Calculated properties

crystal; system; theory; remark; result
gallium vacancy near the heterointerface of pseudomorphic Al0.5Ga0.5N grown on GaN(0001); 3.6 Å into the GaN from interface 1, the Ga face, (0001), of GaN against Al0.5Ga0.5N, at a site bonded to 4 N; HSE06; "one site in one model; the defect moves or rebonds away from this site; this method missed its lab check"; Fermi-contact term A_iso for N-14, atom of highest spin density, q = +4 62.3 MHz
V_O + N near the interface of a-HfO2 on a-SiO2; 1.5 Å into the amorphous SiO2 from interface 1; HSE06; "one site in one model; this method missed its lab check"; Fermi-contact term A_iso for N-14, atom of highest spin density, q = 0 27.7 MHz
Ga vacancy near the interface of SiO2 on the polar faces of Al0.25Ga0.75N; 3.2 Å into the Al0.25Ga0.75N from interface 1, the metal face, (0001), of Al0.25Ga0.75N against SiO2, at a site bonded to 4 N; HSE06; "one site in one model; this method missed its lab check"; Fermi-contact term A_iso for N-14, atom of highest spin density, q = -2 36.9 MHz